Formula	Space group	System	Theory	Remark	Result
monoclinic HfO2	-	point defect Bi(Hf), charge 0, spin 1/2, about C1 symmetry, nucleus: O with 2 Hf at 2.02 to 2.12 Å and 1 Bi at 2.12 Å, 2.12 Å from the atom with the most spin	DFT-HSE06	this charge is never the stable one	a_iso(¹⁷O) -42.6 MHz; ¹⁷O anisotropic hfi parameter (A∥ − a)/2 -19.3 MHz; e²qQ/h for ¹⁷O -3.46 MHz; ηQ 0.42; integrated spin magnetization in the atom's Voronoi volume 0.110 electrons; local s-channel spin population (PAW-sphere projection) 0.006 electrons
[Ru(C6H5O7)(H2O)3]- in aqueous media	-	octahedral, singlet, ligand bound by 1 alcohol OH and 2 carboxyl O, protonated at coordinated alcohol O; ligand, in any protonation state: citrate	B3LYP-D4/C-PCM with no outer waters	-	Ru–O coordination distance for the bound carboxyl group 2.073 Å; Ru–OH (ligand alcohol) bond distance 2.084 Å; shortest Ru–Ow bond distance 2.165 Å; length of the longest ruthenium–water bond 2.175 Å
amorphous oxide of Ga and Zn in the atomic ratio 1:5	-	Ga atom (bonded to 4 O; 3.30 Å from the defect) at interstitial H (charge -1; as H on metal; nearest metals Zn at 1.6 Å, Zn at 1.7 Å, Zn at 2.8 Å, Zn at 3.1 Å and Zn at 3.2 Å)	DFT-r2SCAN	such values missed their lab check; a learned potential made the glass; usually not the lowest form at this charge; includes a lasting rearrangement of the glass	⁷¹Ga quadrupolar coupling constant C_Q 12.4 MHz; asymmetry parameter η of the electric field gradient tensor 0.71
the reaction AlH(iPr-amd)* → Al(iPr-amd)* + H* on Al/Cu-terminated η2-CuAl(001) (axes b < c < a)	-	iPr-amd: N,N'-diisopropylacetamidinate	harmonic transition-state theory on RPBE//rev-vdW-DF2	the barrier may be far too high, as the path may not begin at the reactant's lowest pose	200 °C forward rate constant, log10(k/s⁻¹) 12.7; 300 °C forward rate constant, log10(k/s⁻¹) 13.1; 400 °C forward rate constant, log10(k/s⁻¹) 13.1; common logarithm of the rate constant of the back reaction in s⁻¹ per site, at 300 °C and unit coverages 12.9
wurtzite CdS (P63mc) with an Ga-for-Cd substitution level of 2.78%, 5.5×10²⁰ per cm³	-	regular array of uncharged dopant atoms, r2SCAN+rVV10-optimized cell of the undoped host, spin-orbit effects omitted	HSE06 on r2SCAN geometries	not checked against measurements	cell volume times rms matrix element of the dopant potential between conduction states separated by 0.47 Å⁻¹ and lying 0.85 eV from the band edge 170 eV Å³
bare silicon (001) surface with a 2×1 reconstruction	-	band of the Si-H stretch of SiH bonded to three Si (one mode per cell) at the reacting site after the step GeH3CH3(g) → GeH2CH3* + H* (at the two atoms of one dimer (bare Si and bare Si)), cell area 2.4 nm²	DFT-PBEsol	not checked against measurements; the product may have lower forms	infrared band strength per cell for out-of-plane polarisation 10 km/mol
gas-phase Ru(p-cymene)(chd) + CH3 ⟶ Ru(cyclo[C(CH(CH2)(CH3))CHCHC(CH3)CHCH])(chd) + CH4	-	chd: 1,3-cyclohexadiene, cymene: p-cymene	transition-state theory with Eckart tunneling on PBE0-D3(BJ)//ωB97X-D3(BJ)	not checked against measurements	common logarithm of the high-pressure limiting rate coefficient in cm³ molecule⁻¹ s⁻¹ at 100 °C -17.8; common logarithm of the high-pressure limiting rate coefficient in cm³ molecule⁻¹ s⁻¹ at 200 °C -17.0; common logarithm of the high-pressure limiting rate coefficient in cm³ molecule⁻¹ s⁻¹ at 300 °C -16.4; common logarithm of the high-pressure limiting rate coefficient in cm³ molecule⁻¹ s⁻¹ at 400 °C -15.9
InN(0001)-(2×2)-In_ad, clean surface	-	reaction CH4(g) → CH3* + H* (dissociative adsorption; CH3 goes to the In rest atom and H to the In adatom) at an adatom and the nearest rest atom (bare In and bare In), 1.30 nm² surface cell	HSE06-D3(BJ)//r2SCAN+rVV10	r2SCAN+rVV10 missed its lab check on barriers; the path was followed in a higher electronic state	transition-state energy relative to the separated reactants 1.45 eV
amorphous Nb2O5	-	reaction Nb-O + NH3 → Nb-NH2 + H-O of one molecule with one Nb-O bond, at one 1.86 Å bond picked for a low product, with the attacked Nb bonded to 5 O, and the leaving O to 2 Nb at an angle of 110° to the bond	r2SCAN+rVV10	this method missed its lab check on reaction energies; a learned potential made the glass; other bonds change too; the search is unsure in glasses with a metal; the attacked bond doesn't fully break; counted from a lower form of the glass	reaction energy ΔE referenced to the isolated molecule and the bare glass, negative if favorable -1.06 eV
cubic Sc2O3	-	V(Sc)-Al(Sc) associate, charge 0, C1 symmetry, local vibrational mode: the highest of 2 found about its light atoms, mainly a stretch of O-O	PBEsol at r2SCAN's lattice	its lab check passed, but had no case like this	harmonic wavenumber ν̃ 1116 cm^-1
a-InGaZnO (In:Ga:Zn = 1:2:1)	-	Zn atom (bonded to 3 O and 1 H; to 4 O without the defect; 1.77 Å from the defect) at interstitial H (charge -1; as H on metal; nearest metals Zn at 1.6 Å, Zn at 1.8 Å, Zn at 2.9 Å, In at 3.3 Å and Ga at 3.5 Å)	HSE06 on r2SCAN geometries	such values missed their lab check; a learned potential made the glass; usually not the lowest form at this charge; includes a lasting rearrangement of the glass	C_Q(⁶⁷Zn) 20.1 MHz
CF3C(O)2CHC(CF3)O adsorbed on Ir(100)	-	-	RPBE//rev-vdW-DF2	the same calculation in rev-vdW-DF2 missed its lab check	formation energy referenced to gas-phase H2O, CH4, HF and H2 12.64 eV
gas-phase abstraction SiH(N(CH3)2)3 + OH → SiH(N(CH2)(CH3))(N(CH3)2)2 + H2O	-	-	ωB97X-D3(BJ)	-	length of the newly formed O–H bond in the second product 0.96 Å; Mayer bond index for the O-H bond formed in the second product 1.00; net charge on O in the second product from Hirshfeld population analysis -0.33 e
decomposition of N(CH3)2* to CH3NCH2* + H* over aluminum-terminated Al3Ti(110) with preadsorbed carbon (11.4 atoms/nm²)	-	surface cell area 1.4 nm²	harmonic transition-state theory on rev-vdW-DF2	this method missed its lab check on clean surfaces' barriers; the surface itself rearranges; the barrier may be too high, as the path starts above the reactants' lowest state; may include a further rebuilding of the surface	common logarithm of the rate constant of the back reaction in s⁻¹ per site, at 300 °C and unit coverages 6.7
hexagonal Zr	P6_3/mmc, hexagonal	Sb diffusing by the vacancy mechanism, substitutional on the Zr site, paired with V_Zr	optB86b-vdW on r2SCAN geometries	the same calculation in r2SCAN missed its lab check on differences between solutes	Ea for diffusion, equilibrium cv 2.96 eV; Ea for diffusion at constant cv 0.79 eV
SiH2N(C(CH3)(NCH3))(CH3)* + H* formation from SiH3N(C(CH3)(NCH3))(CH3)* on (110)-oriented, Co/Si-terminated CoSi2	-	-	harmonic transition-state theory on RPBE//rev-vdW-DF2	it probably has a faster way to split; the reactant is unbound in this method, so this means little	200 °C forward rate constant, log10(k/s⁻¹) 10.6; 300 °C forward rate constant, log10(k/s⁻¹) 11.0; 400 °C forward rate constant, log10(k/s⁻¹) 11.2